Calculated properties

We ran HISS on a regular O atom (as a self-trapping site) near the interface of amorphous HfO2 on amorphous InGaZn4O7 (3.7 Å into the amorphous HfO2 from interface 1, at a site bonded to 2 Hf, Fermi level at the VBM of amorphous InGaZn4O7) (remark: one site in one model; not checked against measurements) and found that its E_f(+2) vs. as-built neutral site is -3.27 eV, its E_f(+1) vs. as-built neutral site is -1.63 eV and its E_f(0) vs. as-built neutral site is 0.00 eV.
We ran GGA-PBEsol on the band of the Hf-O stretch of OH bonded to Ga and Hf (one mode per cell) at the reacting site after the step O-H* + HfCl4 → O-HfCl3* + HCl on amorphous InGaZnO4 with 6.9 OH/nm² (1.2 nm² supercell) (remark: one small patch, and a learned potential made the glass; the product may have lower forms) and found that its avg. bond length (stretching bonds) is 2.130 Å.
We ran LDA on r²SCAN+rVV10 geometries on a shorted Hf0.5Zr0.5O2-based FeCAP (Pca21 phase, (111) orientation) with Pt(111) electrodes (6 cation planes thick, ordered alloy, fcc Pt strained to fit the film, abrupt single-domain model, polarization counted from cubic fluorite, with Ta in place of all the outermost cations and 1/2 O added for each outermost cation at its top interface, polarized away from the top interface) (remark: the same calculation in HSE06 missed its lab check; an electrode reconstructed) and found that its conduction-band offset from the electrode Fermi level (P away from the interface) is 1.55 eV, its EC − EF at the interface that the polarisation points towards is 2.01 eV, its hole injection barrier at the electrode from which the polarization points away is 2.39 eV and its Φp (P pointing toward the interface) is 1.93 eV.
When an O atom (bonded to 4 In; 2.81 Å from the defect) at an O vacancy (charge +2; the missing O was bonded to 3 In; nearest metals In at 2.1 Å, In at 2.2 Å, In at 2.5 Å, In at 3.4 Å and In at 3.8 Å) in In2O3 in the amorphous phase is calculated with r2SCAN meta-GGA (remark: not checked against measurements; a learned potential made the glass; without the cell's charged background, about 0.2 eV higher per unit of positive charge; with the core hole its sign may differ), the initial-state O 1s core-level binding energy shift relative to the O average in the defect-free film is -0.08 eV and the initial-state O 1s core-level shift (CLS) from the same atom's binding energy in the pristine structure is 0.16 eV.
We ran ωB97M-V//ωB97X-D3(BJ) on the reactant complex of the gas-phase ligand exchange YCp3 + AlCl3 → YCp2Cl + AlCpCl2 (2S+1 = 1) (remark: not checked against measurements) and found that its ΔH(298 K) relative to separated reactants is -90.6 kJ mol⁻¹.
When a substitutional Nb impurity at the Ga site (Nb_{Ga}) in Ga3AlP4 (space group P-43m, #215) (ordered structure, atoms exchanged with the bulk elements) is calculated with rev-vdW-DF2 with HSE06 band edges (remark: not checked against measurements), the defect formation energy E^f for a mid-gap Fermi level is 2.01 eV and the thermodynamically stable charge state at EF = E_VBM + Eg/2 is 0.00 e.
When the etch step (*O)2SiF2 + HF(g) + H2O(g) → (*O)SiF3 + *OH + H2O(g) (HF breaking the Si-O back bond, with H2O as the proton's relay; once the site has reacted with 1 HF) on α-cristobalite SiO2(101) with 4.9 NH2 per nm² (1.63 nm² cell) is calculated with HSE06-D3(BJ)//r²SCAN+rVV10 with a CCSD(T) cluster correction (remark: r2SCAN+rVV10 missed its lab check on barriers; the surface is metastable, as it has a lower form), the intrinsic activation barrier (referenced to the adsorbed reactants) is 1.42 eV, the TS energy relative to isolated reactants is 0.26 eV and the reverse activation barrier with respect to the adsorbed final state is 0.99 eV.
We ran r2SCAN meta-GGA on vacancy-mediated migration of K in Ir (space group Fm-3m, #225) (substitutional on the Ir site, paired with V_Ir) and found that its QB(K, TS) from Bader charge analysis is 0.57 e, its K magnetic moment at the saddle point is 0 Bohr magnetons, its relaxation volume ΔV_rel at the transition state is 5.8 Å^3 and its nearest potassium-iridium distance at the transition state is 2.68 Å.
When an N atom (in C6H16NSi; bonded to 2 C and Si, and to Cu of the surface) of reacted SiH3(NiPr2) (split into C6H16NSi (on Cu and O) and H (on Cu)) on bare Cu2O(111) (coverage 0.81 per nm²) is calculated with PBEsol ΔSCF on r²SCAN+rVV10 geometries (remark: not checked against measurements; another termination may be more stable; the surface is metastable, as it has a lower form; includes a rearrangement of the slab; other products may be lower), the N 1s core-level shift with respect to gaseous SiH3(NiPr2) (its N bound to 2 C and Si) is 0.91 eV.
We ran r2SCAN meta-GGA on interstitial Ni at the Frank partial of vacancy type in Si (space group Fd-3m) (Burgers vector 1/3⟨111⟩, line along ⟨110⟩, fault plane (111), core structure: 5/7 ring, with every atom fourfold, one defect per 15.4 Å of line) (remark: this method missed its lab check) and found that its dislocation binding energy of the defect with charge 0, positive if attractive is 0.69 eV.
We ran rev-vdW-DF2 on the CH3OH* → CH2OH* + H* step on the (0001) facet of Ru precovered with 2.9 TMM per nm² (1.02 nm² cell, tmm: trimethylenemethane) (remark: this method missed its lab check on clean surfaces' barriers) and found that its activation barrier relative to the adsorbed reactant is 0.80 eV, its reverse Ea relative to isolated adsorbed products is 0.60 eV and its transition-state energy relative to the gas-phase reactant is 0.54 eV.
We ran RPBE on Ru in the Σ11 (113) symmetric grain boundary with a [1-10] tilt axis in bcc Mo (areal solute density 1.01 atoms/nm²) (remark: the same calculation in r2SCAN missed its lab check) and found that its minimum segregation energy over all sites, relative to the most stable bulk Mo site (negative if bound) is -1.00 eV.
When the reaction cyclo[C(CH2CH3)CH(O)CHCHCH]* → (EtCp)* + O* on Rh(100) is calculated with rev-vdW-DF2, the r(C···O) of the scissile bond in the transition structure is 2.02 Å, the imaginary frequency of the transition state (magnitude, rigid slab) is 367 cm⁻¹, the q_Bader(ads) at the TS is -0.77 e and the ΔZPE‡ (forward) is -0.09 eV.
When O diffusion along the Σ5 twist grain boundary on the (001) plane of fcc Cu is calculated with r2SCAN meta-GGA (remark: this method missed its lab check), the activation energy for diffusion along [310] (including any defect formation energy) is 0.25 eV, the activation energy for diffusion along [-130] (including any defect formation energy) is 0.24 eV, the change in diffusion activation energy from bulk to boundary (direction of lowest activation energy) is -0.35 eV and the lowest grain-boundary diffusion activation energy relative to bulk, including the segregation energy is -1.20 eV.
When the recoil ejection of O from the surface of bare bixbyite Y2O3(111) (outermost surface O, 3-fold coordinated to Y, kicked straight out along the normal, lateral cell area 1.94 nm², 0 K) is calculated with r2SCAN meta-GGA (remark: on a coarse k-mesh that may miss the band edges), the calculated pre-recoil slab bandgap is 3.63 eV.
We ran GGA-PBEsol on Fe5 cluster adsorbed on clean RuO2(110) (lowest-energy non-flat-lying structure) (remark: the slab's magnetism may be an artefact) and found that its shortest Fe-Fe internuclear distance in the cluster is 2.30 Å, its nearest-neighbour distance to surface O is 1.85 Å, its net Bader charge of the cluster is 2.42 e, its cluster-projected net spin moment, Hirshfeld scheme is 13.5 Bohr magnetons and its adhesion energy from a single-point free-cluster reference at the supported geometry (positive if bound) is 10.85 eV.
When SiH2I2 precursor or reactant on an unpassivated β-Si3N4(0001) surface (molecular adsorption, coverage 0.67 nm⁻²) is calculated with HSE06-D3//r²SCAN+rVV10 (remark: not checked against measurements; the surface is metastable, as it has a lower form; at best metastable, as a reacted form is lower in r2SCAN+rVV10), the E_slab+ads − E_slab − E_ads,free is -1.84 eV.
When a substitutional Be impurity at the Li site (Be_{Li}) in ferroelectric LiTaO3 (chemical potentials referenced to the elemental phases) is calculated with r²SCAN with HSE06 band edges (remark: not checked against measurements), the defect formation energy E^f for a mid-gap Fermi level is -0.44 eV and the thermodynamically stable charge state at EF = E_VBM + Eg/2 is 1 e.
When Mn3 cluster adsorbed on clean TiC(100) (putative global minimum, unreacted with the surface) is calculated with GGA-PBEsol (remark: the same calculation in r2SCAN+rVV10 missed its lab check), the energy gain per atom on clustering of isolated adatoms (positive if clustering is favorable) is 0.72 eV, the ΔE for detaching one adatom to infinite separation on the surface is 1.24 eV and the average energy per atom needed to remove all atoms of the cluster from the surface to vacuum as free atoms is 3.19 eV.
We ran transition-state theory with Eckart tunneling on CCSD(T)//ωB97X-D3(BJ) on the gas-phase proton-transfer reaction SnHCl3 + H2 → SnH2Cl2 + HCl (remark: the same calculation in ωB97M-V missed its lab check on rates; its basis overbinds saddles with such heavy atoms, so the barrier is probably too low) and found that its log10 k_HPL at 100 °C (k in cm³/molecule/s) is -38.3, its log10 k_HPL at 200 °C (k in cm³/molecule/s) is -32.6, its log10 k_HPL at 300 °C (k in cm³/molecule/s) is -28.9 and its log10 k_HPL at 400 °C (k in cm³/molecule/s) is -26.3.
When Hf(NH2)Br* + H* -> Hf(NH2)* + HBr* on Hf/N-terminated HfN (100) is calculated with harmonic transition-state theory on optB88-vdW//rev-vdW-DF2 (remark: the same calculation in rev-vdW-DF2 missed its lab check on barriers; freeing the products takes more than this barrier; the path's real top is probably higher; probably too high; only an estimate, as no saddle converged; a reactant or product has no intact minimum), the base-10 logarithm of the per-site forward rate constant in s⁻¹ at 200 °C and unit coverages is -23.5, the base-10 logarithm of the per-site forward rate constant in s⁻¹ at 300 °C and unit coverages is -16.8 and the base-10 logarithm of the per-site forward rate constant in s⁻¹ at 400 °C and unit coverages is -12.2.
We ran transition-state theory with Eckart tunneling on CCSD(T)//ωB97X-D3(BJ) on the gas-phase proton-transfer reaction SnClI + HI → SnI2 + HCl (remark: the same calculation in ωB97M-V missed its lab check on rates; overstated, as the saddle lies below the reactants; its basis overbinds saddles with such heavy atoms, so the barrier is probably too low) and found that its log10 k_HPL at 100 °C (k in cm³/molecule/s) is -12.5, its log10 k_HPL at 200 °C (k in cm³/molecule/s) is -12.7, its log10 k_HPL at 300 °C (k in cm³/molecule/s) is -12.8 and its log10 k_HPL at 400 °C (k in cm³/molecule/s) is -12.8.
We ran r²SCAN on r²SCAN+rVV10 geometries on a free-standing (001) slab of polar orthorhombic (Pca21) HfO2 with 6 cation layers (polar axis along c, 1×2 supercell (52 Å²) with 2 OH⁻ adsorbed on the positive surface and 2 H⁺ on the negative surface, 1 Mg substituting for Hf and 1 oxygen vacancy, dopants in the outermost cation layer of the positive polar surface) (remark: the same calculation in r2SCAN+rVV10 missed its lab check; the doped film is only metastable with the dopants in the middle; includes a lasting rearrangement of the host with the dopants in the middle; includes a rearrangement of a face with the dopants in the middle) and found that its E_seg, energy with the dopant at the segregated site minus that with it at the film center is -0.106 eV per Mg.
We ran r²SCAN on HSE06 geometries on a substitutional Si impurity at the Ge site next to a substitutional N impurity at the O site (Si_{Ge}–N_{O}) in argutite (GeO2) (charge 0, spin 1/2, about C2v symmetry, nucleus: O with 3 Ge at 1.87 to 1.90 Å, 2.88 Å from the atom with the most spin, mean of 2 alike) (remark: in a test radical the isotropic part was over 25% off the all-electron value) and found that its ¹⁷O Fermi contact term is 3.04 MHz and its anisotropic ¹⁷O hyperfine coupling constant b (A∥ = a + 2b) is 0.30 MHz.